First-principles data

Within r²SCAN, MgAu5 (space group #189) is found to have a reflectance at a wavelength of 450 nm of 53 %, a reflectance at a wavelength of 550 nm of 80 %, a reflectance at a wavelength of 633 nm of 85 % and a reflectance at a wavelength of 650 nm of 85 %. Within r²SCAN, ScZr2As2 (space group #127) is found to have a reflectance at a wavelength of 450 nm of 43 %, a reflectance at a wavelength of 550 nm of 46 %, a reflectance at a wavelength of 633 nm of 47 % and a reflectance at a wavelength of 650 nm of 47 %. Pb2HgS2I2 (space group C2/m) was studied in r2SCAN+rVV10, where its effective mass of electrons at an angle of 18° to the normal of the (100) plane equals 0.31 mₑ, its electron mass parallel to the b-axis equals 0.41 mₑ and its effective electron mass at 18° to the c direction equals 0.54 mₑ. SrZnPuO5 (space group C2/c) was studied in r²SCAN, where its total magnetic moment per atom equals 0.0 μB per atom. C4H14Br2N2 (space group #14) was studied in r2SCAN+rVV10, where its elastic constant C44 equals 7.2 GPa, its elastic constant C55 equals 6.1 GPa, its elastic constant C66 equals 5.4 GPa, its elastic constant C15 equals -0.6 GPa, its elastic constant C25 equals -2.3 GPa and its elastic constant C35 equals -2.2 GPa. NaCaBeCl5 (space group #15) was studied in r2SCAN+rVV10, where its energy spacing of the two uppermost valence bands equals 0.00 eV. Within r2SCAN+rVV10, Ba2Bi4Sb (space group I4/mmm) is found to have an EFG tensor eigenvalue Vzz for Ba of 7.17 ×10²¹ V/m², an asymmetry parameter η of the Ba EFG tensor of 0.75, an unsigned quadrupole coupling constant (QCC) of Ba of 40.9 MHz, a Ba NQR frequency ν_NQR (highest line) of 22.3 MHz, an EFG tensor eigenvalue Vzz for Bi of -73.4 ×10²¹ V/m² and an asymmetry parameter η of the Bi EFG tensor of 0.84. zinc orthotellurate (space group #148) was studied in r²SCAN, where its bulk modulus K equals 138 GPa.